Simulation summary

The 8 Ga atoms in amorphous oxide with a metal composition of In:Ga:Zn = 5:1:3 (defect-free, melt-quenched sample 5) was studied in r2SCAN (remark: not checked against measurements; a learned potential made the glass), where its mean initial-state Ga 1s binding-energy shift (of the 7 bonded to 4 O, relative to the mean of all) equals 0.06 eV.

The 60 Ga atoms in a-GaZnO (Ga:Zn = 5:1) (defect-free, melt-quenched sample 6) was studied in r2SCAN (remark: not checked against measurements; a learned potential made the glass), where its mean initial-state Ga 1s binding-energy shift (of the 43 bonded to 4 O, relative to the mean of all) equals 0.06 eV, its mean initial-state Ga 1s binding-energy shift (of the 14 bonded to 5 O, relative to the mean of all) equals -0.17 eV and its mean initial-state Ga 1s binding-energy shift (of the 3 bonded to 6 O, relative to the mean of all) equals -0.10 eV.